DFT results

Cs₂SnH₄F₁₀ (space group P2₁/c, monoclinic) was studied in r²SCAN, where its ΔH_f equals -2.39 eV/atom. CaLaAu₄Zn₂ (space group P4/mmm, tetragonal) was studied in r²SCAN, where its ΔH_f equals -0.55 eV/atom. Ag2UBr6 (space group R-3) was studied in r2SCAN+U, where its ΔH_f equals -1.10 eV/atom. Within r²SCAN, K₈CmO₆ (space group R-3, rhombohedral) is found to have a ΔH_f of -1.54 eV/atom. Y3Ni4Zn2 (space group C2/m) was studied in r²SCAN, where its ΔH_f equals -0.41 eV/atom. K₃LaTe₂O₉ (space group P6₃/mmc, hexagonal) was studied in r²SCAN, where its ΔH_f equals -1.94 eV/atom. SrPtGe (space group P-6m2, hexagonal) was studied in r²SCAN, where its ΔH_f equals -0.91 eV/atom. Within r²SCAN, PbCu(CO3)2 (space group P-1) is found to have a ΔH_f of -1.31 eV/atom. LiCu₂SbS₄ (space group I-42m, tetragonal) was studied in r²SCAN, where its ΔH_f equals -0.54 eV/atom. Ba7EuIr2O12 (space group R32) was studied in r²SCAN, where its ΔH_f equals -2.46 eV/atom. Cs₄AuBr₇ (space group C2/m, monoclinic) was studied in r2SCAN+rVV10, where its ΔH_f equals -1.39 eV/atom. Within r²SCAN, La₂Ni₂GeSi (space group P4mm, tetragonal) is found to have a ΔH_f of -0.72 eV/atom. Within r2SCAN+rVV10, C₉H₁₅GdO₁₂ (space group Cc, monoclinic) is found to have a ΔH_f of -1.04 eV/atom. Mn₈Ge₂B₃ (space group Pmmn, orthorhombic) was studied in r²SCAN, where its ΔH_f equals -0.26 eV/atom. Na₆CrH₈ (space group Fm-3m, cubic) was studied in r²SCAN, where its ΔH_f equals -0.23 eV/atom. C₁₃H₉N₅O₂ (space group P-1, triclinic) was studied in r2SCAN+rVV10, where its ΔH_f equals 0.04 eV/atom.